Computed values

| Crystal | Space group | System | Functional | Remark | Result |
|---|---|---|---|---|---|
| Yb$_{2}$CdS$_{4}$ | I4$_{1}$/amd | - | r²SCAN+D4 | doubtful: the average over energy may be far from the value at the Fermi level itself, and can even change the other way | N(E) within ~0.4 eV of E$_{F}$ 3.005 states/eV per atom |
| Ag$_{9}$ZnIn$_{2}$ | P4/mmm | neutral native silver interstitial (Ag$_{\mathrm{i}}$), 24-atom cell | TASK | - | N(E) within ~0.4 eV of E$_{F}$ 0.252 states/eV per atom |
| AgGa$_{2}$Se$_{4}$ | P$\bar{4}$2m | - | vdW-DF3-opt2 | - | N(E) within ~0.4 eV of E$_{F}$ 0.428 states/eV per atom |
| Ti$_{3}$Pt$_{2}$Ga | P4/mmm | mercury replacing gallium (Hg$_{\mathrm{Ga}}$), 1 in 4 | r2SCAN meta-GGA | - | N(E) within ~0.4 eV of E$_{F}$ 0.920 states/eV per atom |
| Ti3Cr3Si2 | R32 | - | MS1 | - | N(E) within ~0.4 eV of E$_{F}$ 1.054 states/eV per atom |
| Ba3AgSb2O9 | P-3m1 | neutral Ag-on-Sb antisite, 45-atom cell | v2-sregTM | doubtful: a missing or small moment may come from starting with too little spin, or none | N(E) within ~0.4 eV of E$_{F}$ 0.219 states/eV per atom |
| Pd3Cu7 | P-1 | Zn substituting for Pd (next to 12 Cu), 1 in 9 | r2SCAN meta-GGA | - | N(E) within ~0.4 eV of E$_{F}$ 0.308 states/eV per atom |
| Ti$_{4}$AgCu$_{3}$Al$_{4}$ | Amm2 | neutral aluminum-on-titanium antisite defect (Al$_{\mathrm{Ti}}$) (next to 1 Ag, 5 Al, 6 Cu and 4 Ti), 36-atom cell | DFT (PBEsol) | - | N(E) within ~0.4 eV of E$_{F}$ 0.824 states/eV per atom; spin polarization around the Fermi energy -3.56 %; largest single-site spin moment (m$_{max}$) 0.839 Bohr magnetons |